Simulation summary

crystal; case; theory; remark; quadrupole coupling C_Q of ¹⁷O [MHz]
InGaZnO₄ (amorphous); "O atom (bonded to 2 In and 2 Ga; 2.41 Å from the defect) at interstitial H (charge -1; as a hydroxyl; nearest metals Zn at 2.3 Å, Ga at 2.3 Å, In at 2.6 Å, Ga at 2.7 Å and Ga at 3.2 Å)"; HSE06 on r2SCAN geometries; "such values missed their lab check; a learned potential made the glass; it may ionize in a larger cell; metals trap two of the electrons, and in HSE06 such forms are almost never as stable as charge +1; includes a lasting rearrangement of the glass"; -2.79